{"compound": "La₄Sc", "system": "film, in (110) orientation,, t_film ≈ 8 Å, surface ∥ parent {100}_cubic", "method": "hybrid DFT (HSE06)", "work function Φ [eV]": 2.83}
{"compound": "Mg3Zn3S4Se2", "space_group": "P3m1", "system": "P substituting for S (site 3 of 4), 6.25% P", "method": "DFT (r2SCAN)", "lattice parameter a [Å]": 3.967, "cell length c [Å]": 19.61, "average distance from the dopant site to its 4 nearest neighbors [Å]": 2.372, "relative change in volume per atom [%]": 0.192}
{"compound": "trigonal Mg₂PbF₆", "space_group": "#162", "system": "neutral native Mg interstitial, 27-atom supercell, elemental reference states", "method": "DFT (PBEsol)", "ΔEf [eV]": 1.06}
{"compound": "D023 ZrAl3", "space_group": "I4/mmm", "system": "(100) surface, 6.0 Å film", "method": "DFT (PBEsol)", "DOS within ~0.2 eV of EF [states/eV per atom]": 0.705}
{"compound": "Cu4GaP10", "space_group": "R3m", "system": "neutral P vacancy (site 2 of 4), 30-atom cell, from the pure elements", "method": "MS-PBEl", "remark": "doubtful: it includes the strain energy of another functional's geometry", "ΔEf [eV]": 1.25}
{"compound": "Y6Ag4AlGa", "space_group": "I4/mmm", "method": "DFT (PBEsol)", "longitudinal sound velocity vl (polycrystalline) [km s⁻¹]": 4.289, "transverse acoustic velocity vT in polycrystalline form [km s⁻¹]": 2.285, "Debye characteristic temperature from elastic data [K]": 268.1}
{"compound": "CaMg2AsSb", "space_group": "P3m1", "system": "(11-20) surface, 9.0 Å film", "method": "DFT-LDA", "ionization potential (IP) [eV]": 4.65}
{"compound": "V3Mo3Sb2", "space_group": "R32", "system": "W substituting for Mo, 1 in 12", "method": "DFT (r2SCAN)", "lattice parameter a [Å]": 7.067, "cell length c [Å]": 8.635, "average distance from the dopant site to its 14 nearest neighbors [Å]": 2.901, "relative change in volume per atom [%]": 0.047}
{"compound": "rhombohedral TlFeF₆", "space_group": "#148", "system": "neutral native F interstitial, 32-atom supercell, elemental reference states", "method": "DFT (r2SCAN)", "ΔEf [eV]": 0.43}
{"compound": "Zr4Ag3Pd5Sn4", "space_group": "P-43m", "method": "mBEEF", "remark": "doubtful: the cell and its end members may not have kept one structure", "ΔH_mix relative to ZrPd₂Sn (Fm3̄m) and ZrAg₂Sn (Fm3̄m) [meV per atom]": -31.99}
{"compound": "cubic PtBiSb", "space_group": "#198", "system": "(001) facet, d_slab = 9.9 Å", "method": "hybrid DFT (HSE06)", "theoretical band gap Eg [eV]": 0.00}
{"compound": "trigonal GaAl₂As₃", "space_group": "#156", "system": "substitutional S on the As site (next to 1 Al and 3 Ga), substituted fraction x = 1/12", "method": "DFT (r2SCAN)", "lattice parameter a [Å]": 4.022, "cell length c [Å]": 9.750, "average distance from the dopant site to its 4 nearest neighbors [Å]": 2.467, "relative change in volume per atom [%]": -0.357}
{"compound": "orthorhombic TlCrO₂Cl₂", "space_group": "#25", "system": "isolated sheet, number of layers: 1", "method": "DFT-LDA", "cleaving energy [J/m^2]": 0.19}
{"compound": "trigonal BaSbAs", "space_group": "#156", "system": "substitutional Si on the As site, substituted fraction x = 1/9", "method": "MVS", "DOS within ~0.4 eV of EF [states/eV per atom]": 0.319}
{"compound": "orthorhombic Fe₄CoNiSn₆", "space_group": "#71", "method": "DFT (r2SCAN)", "DOS within ~0.4 eV of EF [states/eV per atom]": 0.613, "spin polarisation of the electronic states near the Fermi level [%]": -27.04, "maximum local spin moment [μB]": 2.647}
{"compound": "hexagonal MgMoN₂", "space_group": "#194", "system": "substitutional Cr on the Mg site, substituted fraction x = 1/8", "method": "hybrid DFT (HSE06)", "net μ_spin per cell [μB]": 4, "maximum local spin moment [μB]": 3.389}